Computed values

Mg2ScSe3F (space group P-6m2), (0001) biaxial strain, ε = +3%; PBE; energy relative to the unstrained cell: 16.29 meV/atom; mean in-plane stress, positive in tension: 4.508 GPa
ordered Zr0.75Ti0.25PtSi (space group Pm), (001) in-plane biaxial strain of +2%, no out-of-plane cell relaxation; r2SCAN; energy relative to the unstrained cell: 16.62 meV/atom; mean in-plane stress, positive in tension: 7.967 GPa
zincblende zinc monosulfide, (001) biaxial strain, ε = +3%; PBE+D3; energy relative to the unstrained cell: 9.717 meV/atom; mean in-plane stress, positive in tension: 2.482 GPa
Ca3PSb (space group Pmm2), (010) biaxial strain, ε = -0.75%; PBEsol; energy relative to the unstrained cell: 0.661 meV/atom; mean in-plane stress, positive in tension: -0.375 GPa
ordered CdAl1.5Ga0.5S4 (space group C2), (010) in-plane biaxial strain of +4.5%, no out-of-plane cell relaxation; PBEsol; energy relative to the unstrained cell: 21.53 meV/atom; mean in-plane stress, positive in tension: 3.366 GPa
ordered Si0.875Ge0.125 (space group P-43m), (001) biaxial strain, ε = +2.4%; PET-MAD-S 1.6 (machine-learned potential); energy relative to the unstrained cell: 10.47 meV/atom; mean in-plane stress, positive in tension: 3.307 GPa
ZnMgNF (space group P-6m2), (0001) biaxial strain, ε = -3%; SevenNet-0 (machine-learned potential); energy relative to the unstrained cell: 18.38 meV/atom; mean in-plane stress, positive in tension: -8.390 GPa
Zn2Cd4Se3Te3 (space group Cm), uniaxial [010] strain of -1.2%; PET-OMAD-S+D3(BJ) (machine-learned potential); energy relative to the unstrained cell: 0.614 meV/atom; uniaxial stress, positive in tension: -0.571 GPa
B1 lanthanum monoarsenide, (001) in-plane biaxial strain of -3.6%, no out-of-plane cell relaxation; CHGNet 0.3.0 (machine-learned potential); energy relative to the unstrained cell: 37.60 meV/atom; mean in-plane stress, positive in tension: -5.786 GPa
CsCl-type caesium bromide (space group Pm-3m), (110) biaxial strain, ε = +2.4%; PBE; energy relative to the unstrained cell: 2.818 meV/atom; mean in-plane stress, positive in tension: 0.447 GPa
ordered ZnSn0.5Ge0.5O3 (space group R3), uniaxial [0001] strain of -1.5%; rigid-ion Morse (force field); energy relative to the unstrained cell: 2.112 meV/atom; uniaxial stress, positive in tension: -4.344 GPa
Sn4PbTe5 (space group I4/mmm), uniaxial [100] strain of +2%; PET-MAD-S 1.6 (machine-learned potential); energy relative to the unstrained cell: 1.482 meV/atom; uniaxial stress, positive in tension: 0.719 GPa
Hf2SSe3 (space group P-3m1), +1% biaxial strain in the (0001) plane; PBE+D3(BJ); energy relative to the unstrained cell: 2.037 meV/atom; mean in-plane stress, positive in tension: 1.429 GPa
α-germanium(II) telluride, (0001) biaxial strain, ε = +0.75%; PET-OMAD-S (machine-learned potential); energy relative to the unstrained cell: 0.668 meV/atom; mean in-plane stress, positive in tension: 0.541 GPa
L12-ordered Au3Ag, (001) biaxial strain, ε = +0.5%; SevenNet-l3i5 (machine-learned potential); energy relative to the unstrained cell: 0.180 meV/atom; mean in-plane stress, positive in tension: 0.313 GPa
Ga2InP3 (space group P3m1), (11-20) biaxial strain, ε = -3.6%; GFN1-xTB (tight binding); energy relative to the unstrained cell: 27.20 meV/atom; mean in-plane stress, positive in tension: -5.223 GPa
alpha-quartz silicon(IV) oxide, (0001) biaxial strain, ε = +2%; PBEsol+D3(BJ); energy relative to the unstrained cell: 2.531 meV/atom; mean in-plane stress, positive in tension: 1.619 GPa
ordered Sn0.1Si0.4Ge0.5 (space group Imm2), [001], [100] shear strain component = +4.5%; GFN1-xTB (tight binding); energy relative to the unstrained cell: 6.470 meV/atom; shear stress: 1.926 GPa
Ni2GaBi (space group Pmn21), +1.5% uniaxial strain along [001], other dimensions held; SevenNet-l3i5 (machine-learned potential); energy relative to the unstrained cell: 1.581 meV/atom; uniaxial stress, positive in tension: 2.032 GPa
PtNi (space group P2), uniaxial [001] strain of +0.8%; MACE-MPA-0 (machine-learned potential); energy relative to the unstrained cell: 0.590 meV/atom; uniaxial stress, positive in tension: 1.740 GPa
ordered PbSi0.5Ge0.5N2 (space group P3m1), (0001) biaxial strain, ε = +1%; PBE+D3(BJ); energy relative to the unstrained cell: 2.863 meV/atom; mean in-plane stress, positive in tension: 2.853 GPa
Y2PCl3 (space group P4/mmm), -1.5% biaxial strain in the (100) plane; PET-MAD-S 1.6 (machine-learned potential); energy relative to the unstrained cell: 6.624 meV/atom; mean in-plane stress, positive in tension: -2.715 GPa
lead(II) titanate (space group R3m), uniaxial [0001] strain of -2%; PBE; energy relative to the unstrained cell: 2.654 meV/atom; uniaxial stress, positive in tension: -3.210 GPa
ordered Ta0.75Nb0.25C (space group R-3m), (0001) biaxial strain, ε = +1.5%; LDA (remark: doubtful); energy relative to the unstrained cell: 9.262 meV/atom